First-principles data

| Crystal | Case | Theory | Net moment [μB per atom] |
|---|---|---|---|
| Heusler TiCo2Al | (110) face, 4.1 Å film | DFT (PBEsol) | 0.00 |